DFT results

C (space group Fd-3m), O on C's site next to O on C's site, charge -1, spin 1/2, about Cs symmetry, nucleus: C with 4 C at 1.53 to 1.55 Å, 2.35 Å from the atom with the most spin by DD-PBE0 on HSE06 geometries => ¹³C isotropic hyperfine parameter a_iso 28.0 MHz, b(¹³C) (where A∥ = a + 2b) 2.64 MHz, spin-up minus spin-down electron count in the atom's Voronoi cell 0.025 electrons